We ran PBE on Ti3VO8 (Cm) and found that its maximum atom-resolved spin moment is 0.701 μB.